DFT results

formula & space group & system & functional & remark & result \\
\hline
alpha-Al2O3 & R-3c & Si on Al's site next to a vacancy of Al, charge -1, spin 1/2, about C1 symmetry, nucleus: Al with 6 O at 1.84 to 1.99 Å, 1.99 Å from the atom with the most spin & hybrid DFT (HSE06) & - & ²⁷Al nuclear quadrupole coupling constant (NQCC) 4.70 MHz; EFG asymmetry parameter η 0.56; net unpaired spin inside the atomic Voronoi polyhedron -0.006 electrons; s-orbital spin population in the atom's PAW sphere -0.001 electrons; N$_p$↑ − N$_p$↓ in the atom's PAW sphere -0.003 electrons; integrated d spin density inside the atomic PAW sphere -0.002 electrons \\
wurtzite AlN & P63mc & As on Al's site, charge -3, spin 1/2, about C1 symmetry, nucleus: Al with 4 N at 1.86 to 1.90 Å, 4.8 Å from the atom with the most spin & hybrid DFT (HSE06) & this charge is never the stable one & ²⁷Al nuclear quadrupole coupling constant (NQCC) -2.81 MHz; EFG asymmetry parameter η 0.68; net unpaired spin inside the atomic Voronoi polyhedron 0.008 electrons; s-orbital spin population in the atom's PAW sphere 0.002 electrons; N$_p$↑ − N$_p$↓ in the atom's PAW sphere 0.003 electrons; integrated d spin density inside the atomic PAW sphere 0.001 electrons \\
alpha-quartz SiO$_2$ & - & Al$_{\mathrm{Si}}$–As$_{\mathrm{Si}}$, charge -1, spin 1/2, about C1 symmetry, nucleus: Al with 4 O at 1.72 to 1.75 Å, part of the defect, 3.15 Å from the atom with the most spin & DD-PBE0 on HSE06 geometries & this charge is never the stable one & ²⁷Al nuclear quadrupole coupling constant (NQCC) 3.54 MHz; net unpaired spin inside the atomic Voronoi polyhedron 0.000 electrons \\